DFT results

a-InZnO (In:Zn = 1:2), O atom (bonded to 4 Zn at 1.92 to 2.00 Å), defect-free, quenched sample 3; r²SCAN with semicore states (remark: such values missed their lab check; a learned potential made the glass); electric quadrupole coupling constant C_Q of the O-17 nucleus: 0.60 MHz
reactant complex of the gas-phase protolysis Cu(hfac)(vtms) + CH3OH → Cu(CH3O)(vtms) + Hhfac, singlet; Hhfac: hexafluoroacetylacetone (enol), hfac: hexafluoroacetylacetonate, vtms: vinyltrimethylsilane, SiC5H12; ωB97X-D3(BJ); entropy change from the isolated reactants at 298 K and 1 bar: -152.2 J/(mol K); sum of Hirshfeld charges on the atoms of the first reactant: -0.07 e
monoclinic zirconia in P2₁/c, No. 14, Zr-site Sr (Sr_Zr), net spin 1 μB at charge -1 and 0 μB at charge -2; HISS (remark: one charge is never the lowest (negative U); such values missed their lab check); vertical luminescence energy for conduction-band electron capture, initial defect charge -1: 2.80 eV; optical ionization energy (vertical) for electron detrapping from charge -2: 6.07 eV
In₂O₃ (amorphous), In atom (bonded to 6 O; 3.08 Å from the defect) at an O vacancy with one H 2.8 Å away (charge -1; as H on metal; the missing O was bonded to 4 In; the metals nearest to the vacant site are In at 1.8 Å, In at 2.1 Å, In at 2.1 Å, In at 2.6 Å and In at 3.7 Å); HSE06 on r²SCAN geometries (remark: such values missed their lab check, which had only other elements; a learned potential made the glass; it may ionize in a larger cell; metals trap two of the electrons, and in HSE06 such forms are almost never as stable as charge +1; the sign means little, as η is near 1); ¹¹⁵In quadrupolar coupling constant C_Q: 180 MHz
layered hexagonal AlN alloyed with Li and P (8.33% and 8.33% of the cation sublattice, respectively), flat layers imposed, stress-free, one quasi-random Al40Li4P4N48 cell; DFT-PBEsol (remark: not checked against measurements); lattice constant a: 3.299 Å; cell parameter c: 4.112 Å
dissociation of adsorbed NH₃ into NH₂* and H* on Al-terminated NiAl(100); harmonic transition-state theory on optB88-vdW//rev-vdW-DF2 (remark: the same calculation in rev-vdW-DF2 missed its lab check on barriers); log10(k_f/s⁻¹) at 200 °C: 6.0; log10(k_f/s⁻¹) at 300 °C: 7.1; log10(k_f/s⁻¹) at 400 °C: 7.9; common logarithm of the rate constant of the back reaction in s⁻¹ per site, at 300 °C and unit coverages: -2.7; log10 γ at 300 °C, γ = reaction probability per gas-surface collision: 0.0
zinc-blende CdTe in F-43m, As on Te's site next to Cl on Te's site, charge 0, atom: Cl with 3 Cd at 2.76 to 2.80 Å, part of the defect; PBEsol ΔSCF on r²SCAN geometries (remark: such values missed their lab check, which had only other elements); Cl 2p binding energy minus that of chlorine substituting for tellurium in charge state +1: -0.23 eV
germanium, substitutional Bi atom neighboring a substitutional As atom (Bi_Ge–As_Ge), net spin 1 μB at charge +1 and 0 μB at charge 0; DFT-HSE06 (remark: one charge is never the lowest (negative U); it has rearranged away from the named sites); generalised configuration coordinate offset ΔQ between the +1 and 0 charge states: 10.25 amu^½ Å; max. atomic displacement, +1/0: 0.91 Å
[Ga(C₆H₅N₃)₂(H₂O)₄]³⁺ in aqueous solution, octahedral, singlet, ligand bound by 2 ring N, protonated at ring N ×2; ligand, in any protonation state: benzotriazole; ωB97M-V/SMD//B3LYP-D4 with 12 explicit outer waters; total intrinsic atomic orbital (IAO) charge on the outer waters: 0.77 e
AlHCl₂ on Al-terminated Ni₂Al₃(101̄1); rev-vdW-DF2; shortest bond from adsorbate Al to surface Al: 2.54 Å; minimum bond length from adsorbed-species chlorine to surface aluminum: 2.38 Å; length of the Al–Cl bond in the adsorbed state: 2.35 Å; length of the Al–H bond in the adsorbed state: 1.59 Å
the aqueous cleavage of the Ge-N bond of GeF3-NHGe(OH)3 (a cluster model of the oxidised surface of a nitride of Ge) by HF with H3O⁺, 3 further explicit waters, etchant at 1 mol/L, its parts already together, associative path; LC-ωPBE-D3(BJ)/SMD//B3LYP-D4 (remark: this method missed its lab check; no saddle was found, so a constrained structure stands in for it); Gibbs free energy of the fourth transition state (Ge-N bond cleavage) relative to the separated reactants at 25 °C: -6.9 kJ mol⁻¹
N at a subsurface interstitial site of Al-terminated Al₃Ti(110), 1.4 N atoms/nm², most stable site 2.15 to 5 Å deep; rev-vdW-DF2; height of N relative to the top atomic plane of the clean surface: -5.31 Å; distance between N and the closest Ti atom: 1.98 Å; distance between N and the closest Al atom: 1.99 Å; Bader charge on N: -2.31 e
amorphous Ga-Zn oxide (Ga:Zn = 5:1), Ga atom (neighbours O at 1.86, 1.95, 1.98 and 2.25 Å; H at 1.55 Å; nearest metal Ga at 3.02 Å; 1.55 Å from the defect) at an O vacancy holding one H (charge -1; as H on metal; the missing O was bonded to 3 Ga; nearest metals Ga at 1.9 Å, Ga at 2.0 Å, Ga at 2.5 Å, Ga at 2.9 Å and Zn at 3.0 Å); HSE06 ΔSCF on r²SCAN geometries (remark: not checked against measurements; a learned potential made the glass; metals trap two of the electrons; includes a lasting rearrangement of the glass; without the cell's charged background, about 0.2 eV higher per unit of positive charge); ΔBE(Ga 2p) relative to the Ga mean in the defect-free film: -0.20 eV
InSb (F-43m) with C replacing 3.12% of the Sb atoms (4.5×10²⁰ cm⁻³), periodic array of neutral dopants, at the undoped r2SCAN+rVV10 lattice, no spin-orbit coupling; TASK on r²SCAN geometries (remark: not checked against measurements); hole–dopant scattering potential (rms matrix element × cell volume) for states 0.48 Å⁻¹ apart and 0.25 eV from the band edge: 88 eV Å³
HfO2 on Si(001), O atom (bonded to 3 Hf at 2.10 to 2.20 Å; 2.5 Å from the defect's centre; 2.4 Å into the amorphous HfO2 from the interface) at a Si dangling bond (backed by three Si) with added OH (charge 0; 0.5 Å into the amorphous HfO2 from the interface) in a stack; r²SCAN ΔSCF on HSE06 geometries (remark: atoms' shifts narrowly missed their lab check; one small model of the interface); defect-induced shift in the O 1s binding energy of the same atom: 0.32 eV
aqueous cleavage of the Si-N bond of Si(OPO(OH)2)(OH)2-NHSiH3 (a cluster model of nitride in phosphoric acid) by H2F3⁻, 3 further explicit waters, etchant at 1 mol/L, associative path; ωB97M-V/C-PCM//B3LYP-D4 (remark: this method missed its lab check; the change with temperature is unreliable; ωB97M-V's Si-N barriers are far below those from measured etch rates); log10 of the Eyring rate constant per bond (s⁻¹) at 80 °C and 1 M etchant: 9.2
the aqueous cleavage of the Si-N bond of SiF3-NHCH3 (a cluster model of SiCN) by OH⁻, 3 further explicit waters, etchant at 1 mol/L, a second alternative to the lowest path found, associative path; ωB97M-V/SMD//B3LYP-D4 (remark: this method missed its lab check; ωB97M-V's Si-N barriers are far below those from measured etch rates); ΔG‡(25 °C, largest rise from reactants or any earlier minimum): 41.4 kJ mol⁻¹
zinc blende boron phosphide, B-site As (As_B), charge +2; PBEsol (partly with r²SCAN force constants) + T-matrix (remark: not checked against measurements; from a small supercell, whose images affect the defect strongly); minimum resonant phonon-scattering frequency, sharp or broad, from the phase shifts δ(ω): 4.9 THz
ordered In₀.₂₅Al₀.₇₅As in P4̄3m, No. 215, B at an interstitial site (Bᵢ), an ordered alloy; DFT-HSE06 (remark: a lower state may be missing; this method missed its lab check); ε(+/-) − E_v: 1.44 eV; E_c − ε(+/-): 0.72 eV
interstitial-type H defect near the interface of an orthorhombic Hf₀.₅Zr₀.₅O₂(100) layer on non-crystalline Al₂O₃, 0.2 Å into the orthorhombic Hf0.5Zr0.5O2 from interface 2, bonded to 1 O at charge +1, bonded to 1 Al at charge -1; DFT-r2SCAN (remark: one site in one model; shallow levels aren't counted; its depth differs with its charge); lowest-formation-energy charge state at the VBM of orthorhombic Hf₀.₅Zr₀.₅O₂: 1 e; favoured charge state with the Fermi level at the conduction band edge of orthorhombic Hf₀.₅Zr₀.₅O₂: -1 e
alpha-quartz SiO2 in P3221, P on Si's site next to Sn on Si's site, net spin 0 μB at charge +1 and 1 μB at charge 0; DFT-HSE06 (remark: such values missed their lab check); reorganization energy in charge state +1, from the optimized geometry of charge state 0: 2.09 eV; reorganization energy in charge state 0, from the optimized geometry of charge state +1: 1.71 eV
uncoated rutile-phase TiO₂(110), ordered monolayer of the amine C10H6F17N (R-NH2 → RNH2*, R = 1H,1H,2H,2H-perfluorodecyl), 2.09 molecules per nm², 2 per cell; BEEF-vdW on rev-vdW-DF2 geometries (remark: this kind of calculation missed its lab check; sensitive to the slab's thickness; such changes were mostly too negative); ΔΦ (vacuum level shift, no band bending): -0.71 eV
clean surface of InGaZnO₄ in the amorphous phase, Si atom (in a molecule with no bond to the surface; bonded to 4 C) of intact adsorbed SiMe4, coverage 0.86 per nm²; HSE06 ΔSCF on r²SCAN+rVV10 geometries (remark: not checked against measurements; one small patch, and a learned potential made the glass); core-level Si 2p3/2 binding-energy shift (relative to Si bonded to 4 C in gaseous SiMe4): 0.52 eV
cleavage of the Hf–O bond by H₃PO₄ in water for the Hf(OH)₂F-OHf(OH)₃ cluster model of HfO₂, 3 further explicit waters, etchant at 1 mol/L, a path on which the metal first binds the new group; PBE0-D3(BJ)/SMD//B3LYP-D4 (remark: this method missed its lab check; includes the metal's uptake of water; the metal may hold too few waters; forms with a further bridge, which can be much lower, were left out); Gibbs free energy change at 25 °C from the separated reactants to transition state 1 (Hf-O bond-forming step): -85.4 kJ mol⁻¹; Gibbs free energy of the first intermediate (bond intact, new non-water ligand on the metal) relative to the separated reactants at 25 °C: -137.7 kJ mol⁻¹; ΔG of TS2 vs. separated reactants (H transfer, 25 °C): -121.4 kJ mol⁻¹; ΔG(separated reactants → Int2) at 25 °C, with the bond still intact and a new ligand other than water on the metal: -131.1 kJ mol⁻¹; ΔG(TS3, Hf–O cleavage) vs. separated reactants at 25 °C: -93.9 kJ mol⁻¹
rutile MgF2 in P42/mnm, Mn on Mg's site; DD-RSH-CAM (remark: this method missed its lab check on levels); PL band width W(300 K) for electron capture by the +1 state: 1.11 eV
single Pt atom adsorbed on Cu(110) at a biaxial strain of −1.5%; r²SCAN+rVV10; shortest distance to an Cu atom at the most stable adsorption site: 2.47 Å; vertical adatom height in the most favourable adsorption site, referenced to the clean surface's outermost atom: 1.24 Å; q_Bader at the most stable adsorption site: -0.59 e; magnitude of the adatom's Hirshfeld magnetic moment (spin only) at the lowest-energy site: 0.00 Bohr magnetons
interstitial B at the coincidence interface of Al3Sc(111) with Si-terminated 3C-SiC(111), one solute atom per 1.16 nm², matched at 4:13 surface cells, rotated by 13.9°, SiC strained by 4.1% and 4.1%; RPBE (remark: the same calculation in r2SCAN missed its lab check; an idealized interface, with no sites tried inside the SiC; the conductor would break within itself first; includes a transfer of charge that parted faces wouldn't have); Rice-Wang change in work of separation per solute atom, solute on the SiC fracture surface (negative if embrittling): -1.11 eV
a-GaZnO (Ga:Zn = 1:1), Ga atom (with a share of the trapped electrons; neighbours O at 1.96, 1.97 and 1.97 Å; nearest metal Zn at 2.41 Å; 2.56 Å from the defect) at interstitial H (charge -1; as a hydroxyl; nearest metals Zn at 2.4 Å, Ga at 2.5 Å, Ga at 2.6 Å, Zn at 2.7 Å and Ga at 3.0 Å); DFT-r2SCAN (remark: a learned potential made the glass; metals trap two of the electrons; includes a lasting rearrangement of the glass); increase in s-electron count within the atomic sphere relative to the same atom without the defect: 0.14
V_Si near the interface of SiO₂ on a strain-relaxed Si₀.₅Ge₀.₅(001) substrate, 1.8 Å into the Si0.5Ge0.5 from interface 2, at a site bonded to 1 Ge + 1 O + 2 Si; DFT-r2SCAN (remark: one site in one model; not converged with the cell's size; the same calculation in HSE06 missed its lab check); 0/-1 trap level above the Si₀.₅Ge₀.₅ valence band edge: 0.01 eV; -1/-2 trap level above the Si₀.₅Ge₀.₅ valence band edge: 0.46 eV
S at the asymmetric 52.2° grain boundary (3 -4 0)/(2 -11 10) (Σ75) in CsCl-type RuAl, lowest arrangement found, 3.0 solute atoms per nm²; RPBE (remark: not checked against measurements; the solute changed the boundary's structure; counted from an added atom in the bulk, though it's lower there on a host's site); segregation energy from an interstitial site in bulk RuAl (negative if bound) (mean per solute atom): -3.57 eV
one Mn adatom at the triangular-microfaceted B step of the Re(0001) surface; DFT-PBEsol (remark: the same calculation in r2SCAN+rVV10 missed its lab check on metal adatoms); E_ad at the lower side of the step edge (isolated-atom reference, negative = stable): -4.287 eV
β-Si₃N₄(0001) with surface densities of 6.0 nm⁻² for NH₂ and 6.0 nm⁻² for NH, band of the symmetric N-H stretch of weakly hydrogen-bonded NH2 bonded to Si (4 modes per cell) at the reacting site before the step N-H* + HfCl4 → N-HfCl3* + HCl, 1.5 nm² cell; rev-vdW-DF2 (remark: such values missed their lab check in r2SCAN+rVV10); intensity-weighted mean harmonic frequency: 3392 cm-1